Task: estimate the r2SCAN result for a neutral vacancy on the aluminum sublattice (site 1 of 3) in trigonal Al3As6GaIn2 [P3m1, #156] (36-atom cell).
Answer: average outward displacement of the defect's nearest neighbors -0.561 Å and largest displacement of a host atom 2.106 Å

Q: What does r2SCAN give for a neutral vacancy on the yttrium sublattice in tetragonal Pt2RhY [P4/mmm, #123] (32-atom cell)?
A: The average outward displacement of the defect's nearest neighbors is -0.130 Å and the largest displacement of a host atom is 0.134 Å.

Task: estimate the r2SCAN result for a neutral Mg vacancy in MgHgSe2 [I-42d] (32-atom cell).
Answer: average outward displacement of the defect's nearest neighbors -0.170 Å and largest displacement of a host atom 0.172 Å

Task: estimate the r2SCAN result for a neutral Ir vacancy in NaIrS2 [P-3m1] (36-atom cell).
Answer: average outward displacement of the defect's nearest neighbors 0.219 Å and largest displacement of a host atom 0.271 Å

Task: estimate the r2SCAN result for a neutral germanium-on-copper antisite (5-fold site) in orthorhombic CaCu2GaGe [Imm2, #44] (25-atom cell).
Answer: average outward displacement of the defect's nearest neighbors 0.092 Å and largest displacement of a host atom 0.174 Å

Q: What does PBEsol give for a neutral vacancy on the nickel sublattice in tetragonal NiPt6W [P4/mmm, #123] (32-atom cell)?
A: The average outward displacement of the defect's nearest neighbors is -0.008 Å and the largest displacement of a host atom is 0.038 Å.

Q: What does r2SCAN give for a neutral gallium-on-silver antisite in tetragonal Ag2GaSnSr [I4mm, #107] (25-atom cell)?
A: The average outward displacement of the defect's nearest neighbors is -0.037 Å and the largest displacement of a host atom is 0.080 Å.

Q: What does r2SCAN give for a neutral vacancy on the phosphorus sublattice (site 4 of 6) in monoclinic ordered Ga0.875Al0.125P [Pm, #6] (32-atom cell)?
A: The average outward displacement of the defect's nearest neighbors is -0.176 Å and the largest displacement of a host atom is 0.301 Å.